Simulation summary

Na2ThF6 (P321) | crystal optics for second-harmonic generation (r2SCAN's bands, shifted to HSE06's gap) | shortest phase-matched second-harmonic wavelength 229 nm | birefringence at 1064 nm 0.043